{"compound": "B₂CSe", "space_group": "I-42d", "method": "SevenNet-0 (machine-learned potential)", "isotropic shear modulus μ (Hill approximation) [GPa]": 104.7, "aggregate Young's modulus Y (VRH) [GPa]": 261.0, "elastic tensor component C11 [GPa]": 255.7, "elastic tensor component C12 [GPa]": 110.2, "elastic tensor component C13 [GPa]": 130.6, "elastic tensor component C33 [GPa]": 298.6}
{"compound": "Ni₂Fe₂Co₂Pd", "space_group": "Cm", "system": "R3m ordering, 25% unlike pairs", "method": "HSE06", "calculated E_gap [eV]": 0.00}
{"compound": "BaSnSb2O8", "space_group": "C2/m", "method": "PBEsol", "calculated E_gap [eV]": 1.75}
{"compound": "Sb₃Ga₃N₅As", "space_group": "P3m1", "method": "PBEsol", "volume per atom [Å³/atom]": 17.3}
{"compound": "V₄Nb₂MoWSe₁₆", "space_group": "Amm2", "method": "rVV10", "density ρ [g/cm^3]": 6.186, "average nearest-neighbor distance ⟨dNN⟩ [angstrom]": 2.558, "unit-cell edge length a [angstrom]": 12.90, "lattice parameter b [angstrom]": 6.813, "cell length c [angstrom]": 11.81, "average Se-site bond length (3 nearest neighbors) [angstrom]": 2.568}
{"compound": "Y₅LiIn₄", "space_group": "P4/mmm", "method": "PBEsol", "E_form [eV per atom]": -0.45}
{"compound": "ScNb3C2P2", "space_group": "P3m1", "method": "MACE-MPA-0 (machine-learned potential)", "bulk modulus B0 [GPa]": 200}
{"compound": "B₅AlN₄P₂", "space_group": "R3", "system": "(0001) plane strained biaxially by +1%", "method": "r2SCAN", "effective mass of electrons [m_e]": 0.72}
{"compound": "In3AlGaPAs4", "space_group": "C2", "system": "-4.5% biaxial strain in the (100) plane, other dimensions held", "method": "PBE0-1/3", "calculated E_gap [eV]": 2.71}
{"compound": "NbMnGa", "space_group": "P6₃/mmc", "method": "MACE-MPA-0 (machine-learned potential)", "elastic tensor component C44 [GPa]": 52.32, "Poisson's ratio νH in the Hill approximation": 0.307, "longitudinal sound speed in the polycrystalline material [km/s]": 5.308, "transverse sound velocity vt of the polycrystalline aggregate [km/s]": 2.801, "θD from the mean sound velocity [K]": 376.2}
{"compound": "LaHfNO₂", "space_group": "Pmma", "system": "pressure: 2.5 GPa", "method": "MACE-MPA-0+D3(BJ) (machine-learned potential)", "volume per atom [Å³/atom]": 13.7}
{"compound": "SrScS2", "space_group": "Imma", "system": "C2/m order", "method": "MVS", "DOS near EF (about ±0.4 eV) [states/eV per atom]": 0.423}
{"compound": "Hf5Ga3", "space_group": "P63/mcm", "system": "+0.8% biaxial strain in the (0001) plane", "method": "r2SCAN", "DOS near EF (about ±0.4 eV) [states/eV per atom]": 0.669, "strain energy [meV/atom]": 2.285, "avg. in-plane stress (+ = tension) [GPa]": 2.361}
{"compound": "C₆H₁₄Cl₂N₂O₂Zn", "space_group": "P-1", "system": "pressure: 6 GPa", "method": "r2SCAN+D3(BJ)", "effective mass of electrons [m_e]": 2.92}
{"compound": "FeNi6Zn", "space_group": "P4/mmm", "method": "MS-PBEl", "DOS near EF (about ±0.2 eV) [states/eV per atom]": 0.485, "electron spin polarization in an energy window around EF [%]": -27.98, "highest spin magnetic moment among all atomic sites [μ_B]": 2.995}
{"compound": "CaCuAs", "space_group": "P-6m2", "method": "LDA", "DOS near EF (about ±0.2 eV) [states/eV per atom]": 0.280, "Fermi-surface average of vF [10⁵ m/s]": 4.216, "isotropic shear modulus μ (Hill approximation) [GPa]": 46.34, "aggregate Young's modulus Y (VRH) [GPa]": 115.9, "elastic tensor component C11 [GPa]": 179.4, "elastic tensor component C12 [GPa]": 69.88}